DFT results

Formula  Symmetry  System  Theory  Result
trirubidium heptaphosphide  No. 147  -  r2SCAN+rVV10  magnetic moment per atom 0.00 μB/atom
NaLaMgTeO₆  No. 7  -  r2SCAN meta-GGA  mean atomic volume 12.0 Å³/atom
Mg₁₅BeSnSi₁₅As₂₄P₈  No. 1  -  r2SCANh  mean atomic volume 22.6 Å³/atom
Na₂Ti₉N₁₂  No. 12  -  DFT (PBEsol)  calculated energy gap 0.00 eV
Au₂SiS₃  No. 69  -  r2SCAN+rVV10  magnetic moment per atom 0.00 μB/atom
Cd₂GaTaN₄  No. 82  -  r2SCAN meta-GGA  magnetic moment per atom 0.00 μB/atom
Ti₉Ru₁₅Ge₈  No. 38  -  r2SCAN meta-GGA  total density of states (TDOS) at EF 0.172 per eV per atom
Ca₂Re₂O₇  No. 36  -  r2SCAN meta-GGA  ΔHf -2.33 eV/atom
LaHfN₂  No. 194  -  r2SCAN meta-GGA  calculated energy gap 0.00 eV
CsTe₄  No. 14  Hᵢ  r2SCAN+rVV10  Eb of one added H atom -0.84 eV; effective volume of one added hydrogen atom 11.5 Å3; H-induced change in net cell magnetic moment (one atom added) 1 Bohr magnetons
Pt₅Hg₃  No. 123  -  r2SCAN meta-GGA  mass per unit volume 19.28 g/cm³; energy relative to competing phases 100 meV per atom; E_coh per atom 3.70 eV/atom; total density of states (TDOS) at EF 0.84 per eV per atom
Cs₃AsO₃  No. 198  -  r2SCAN+rVV10  ΔHf -1.75 eV/atom